Simulation summary

## Sr₃PbSe₄ (strontium lead selenide) (P4/mmm, no. 123), ε_biax = -0.5% in the (001) plane
r²SCAN+rVV10 results
energy relative to the unstrained cell: 0.615 meV/atom
mean in-plane stress, positive in tension: -0.662 GPa

## rhombohedral alite (Ca₃SiO₅), ε_[0001] = +1%, uniaxial
r2SCAN results
energy relative to the unstrained cell: 0.616 meV/atom
uniaxial stress, positive in tension: 1.448 GPa

## In₂Al₂PSb₃ (R3m, no. 160), ε_biax = -2% in the (0001) plane
PET-OMat-S (machine-learned potential) results
energy relative to the unstrained cell: 6.986 meV/atom
mean in-plane stress, positive in tension: -1.862 GPa

## CaF2-type PtAl₂, ε_[111] = -2.4%, uniaxial
MEAM (force field) results
energy relative to the unstrained cell: 8.024 meV/atom
uniaxial stress, positive in tension: -6.282 GPa